Computed values

Crystal	Space group	Method	Reflectance at 450 nm [%]	Reflectance at 550 nm [%]	Reflectance at 633 nm [%]	Reflectance at 650 nm [%]
tetragonal SrAu2Ge2	P4/nmm	r²SCAN	46	48	57	59
monoclinic La4BiSb2Se	P2/m	r²SCAN+rVV10	35	34	35	35
YMg5Cu2	Immm	r²SCAN	66	67	68	68
hexagonal MnGe	P6/mmm	r²SCAN	48	51	52	52